| Crystal | Space group | Case | lab value | Theory | Remark | Mean electron mass [m_e] |
|---|---|---|---|---|---|---|
| Pb5S3Se2 | Immm | - | - | HSE06 hybrid DFT | doubtful | 0.15 |
| alpha-cristobalite GeO2 | P41212, tetragonal | (100) in-plane biaxial strain of +0.8% | - | HSE06 hybrid DFT | - | 0.46 |
| MgInAlSe4 | I-4, tetragonal | - | - | DFT (PBEsol) | - | 0.19 |
| C12H24N2S2 | P-1, triclinic | - | - | rVV10 | - | 3.44 |
| GeBiSbSe4 | - | 2D sheet | - | optB88-vdW | - | 0.13 |
| Ba3SrGe2O6 | P-3m1, trigonal | (10-10) in-plane biaxial strain of -2% | - | rMS-RPBEl | doubtful | 1.25 |
| NaCaSbCl6 | P312, trigonal | - | - | DFT (PBEsol) | - | 1.13 |
| C14H12N2O4 | P-1, triclinic | - | - | r2SCAN+D3(BJ) | doubtful: the cell may not be fully relaxed | 3.05 |
| LiS | P63/mmc, hexagonal | (0001) in-plane biaxial strain of +4.5% | - | vdW-DF3-opt1 | - | 0.64 |
| Sr2AgAuO4 | C2/m, monoclinic | - | - | DFT (PBEsol) | - | 1.32 |
| InGaZnO4 | R3m, rhombohedral | (11-20) plane strained biaxially by +3%, remaining dimensions unchanged | unstrained InGaZnO4 (amorphous): electron mass = 0.34 m_e | GAM | - | 0.16 |
| S | C2/c | +3% shear strain between [010] and [001] | - | DFT-LDA | doubtful | 0.30 |
| Ga4PAs3 | Amm2, orthorhombic | - | GaP0.25As0.75 (alloy, F-43m): electron mass = 0.15 m_e (5.7e+18 carriers per cm³, 300 K, n-type, reflectivity and Faraday rotation) | DFT (PBEsol) | - | 0.05 |
| Ba2SrTi3O9 | Pm, monoclinic | - | - | DFT (PBEsol) | - | 0.64 |
| Pb2ScBiO6 | Fm-3m, cubic | - | - | r2SCAN meta-GGA | - | 0.44 |
| C3H12AlN | R3m | - | - | HSE06 hybrid DFT | doubtful | 1.71 |
| CBrN | Imm2 | - | - | DFT-LDA | - | 0.77 |
| CuFeBr2I2 | P1, triclinic | (010) in-plane biaxial strain of -2% | - | r2SCAN+rVV10 | - | 4.23 |
| Ga4SiC4 | P63mc, hexagonal | (0001) in-plane biaxial strain of -0.75% | - | r2SCAN meta-GGA | - | 0.38 |
| OCl2 | I41/amd, tetragonal | under 2 GPa | - | rev-vdW-DF2 | - | 0.54 |
| Al4CO4 | Cmc21, orthorhombic | under uniaxial strain of +1% in the [001] direction | - | r2SCAN meta-GGA | - | 0.39 |
| Sc2GeS4 | C2/m, monoclinic | - | - | DFT (PBEsol) | doubtful | 0.76 |
| C16H10CdN4O2 | P-1, triclinic | - | - | r2SCAN+D3(BJ) | doubtful | 5.63 |
| SrAu2SiS4 | I222 | - | - | TASK | - | 0.35 |